DFT results

Crystal  Space group  System  Functional  Result
monoclinic CrRbSe4Sn  Pm  -  PBEsol+DMFT  largest long-lived d-shell local moment in the paramagnetic state 3.245 μ_B; largest instantaneous d-shell magnetic moment 3.451 μ_B
hexagonal manganese disulfide (MnS2)  P6_3mc  -  PBEsol+DMFT  largest long-lived d-shell local moment in the paramagnetic state 2.819 μ_B; largest instantaneous d-shell magnetic moment 3.109 μ_B
tetragonal MnNSiY  P4/nmm  (100) surface plane, 3.6 Å thick film  PBEsol+DMFT  largest long-lived d-shell local moment in the paramagnetic state 1.447 μ_B; largest instantaneous d-shell magnetic moment 2.461 μ_B; effective mass enhancement 2.472
tetragonal GaHf5Mn4  P4/mmm  (110) surface plane, 4.5 Å thick film  PBEsol+DMFT  largest long-lived d-shell local moment in the paramagnetic state 2.438 μ_B; largest instantaneous d-shell magnetic moment 2.949 μ_B
cubic boron nitride  -  Cr substituting for B, 1 in every 27 substituted  PBEsol+DMFT  largest long-lived d-shell local moment in the paramagnetic state 2.764 μ_B; largest instantaneous d-shell magnetic moment 2.988 μ_B
Fe8Ga  I4/mmm  (110) surface, 11.9 Å film  PBEsol+DMFT  largest long-lived d-shell local moment in the paramagnetic state 2.437 μ_B; largest instantaneous d-shell magnetic moment 2.700 μ_B
cubic Al2MnV  F-43m  (110) surface plane, 8.3 Å thick film  PBEsol+DMFT  largest long-lived d-shell local moment in the paramagnetic state 2.040 μ_B; largest instantaneous d-shell magnetic moment 2.731 μ_B
tetragonal Ge4VW  P4/mmm  (110) surface plane, 6.9 Å thick film  PBEsol+DMFT  largest long-lived d-shell local moment in the paramagnetic state 1.742 μ_B; largest instantaneous d-shell magnetic moment 2.522 μ_B